ordered Si0.5Sn0.5 in C2/c, biaxially strained by -0.5% in the (001) plane
functional: GFN1-xTB (tight binding)
energy relative to the unstrained cell: 0.384 meV/atom
mean in-plane stress, positive in tension: -0.448 GPa

HfCrN in Cmmm, [100], [001] shear strain component = +1.12%
functional: PET-OMat-S (machine-learned potential)
energy relative to the unstrained cell: 0.425 meV/atom
shear stress: 0.994 GPa

Sn2GeSiO8 in Pm, (001)-plane biaxial strain: +1.5%, cell clamped out of plane
functional: MACE-MPA-0 (machine-learned potential)
energy relative to the unstrained cell: 6.834 meV/atom
mean in-plane stress, positive in tension: 6.628 GPa

ZrPtS4 in P2/m, under uniaxial strain of +1% in the [001] direction
functional: PBE+D3(BJ)
energy relative to the unstrained cell: 0.511 meV/atom
uniaxial stress, positive in tension: 0.822 GPa

ordered Hf0.5Ti0.5O2 in Pc, biaxially strained by -0.5% in the (010) plane
functional: GGA-PBEsol
energy relative to the unstrained cell: 0.825 meV/atom
mean in-plane stress, positive in tension: -2.251 GPa

NaCrTeS4 in P2/m, under uniaxial strain of -1.5% in the [010] direction
functional: SevenNet-0 (machine-learned potential)
energy relative to the unstrained cell: 0.721 meV/atom
uniaxial stress, positive in tension: -0.643 GPa

Ti2V4TaNbSi8 in Amm2, under uniaxial strain of -0.8% in the [100] direction
functional: SevenNet-l3i5 (machine-learned potential)
remark: doubtful: it relaxed to a cell whose proportions differ from the given one's by over 8%
energy relative to the unstrained cell: 0.682 meV/atom
uniaxial stress, positive in tension: -1.917 GPa

LiScS2 in P3m1, biaxially strained by +1.5% in the (0001) plane
functional: PBE+D3(BJ)
energy relative to the unstrained cell: 2.086 meV/atom
mean in-plane stress, positive in tension: 1.148 GPa